Simulation summary

formula; symmetry; method; compression modulus [GPa]
AcOH; R3̄m, No. 166; PBEsol; 82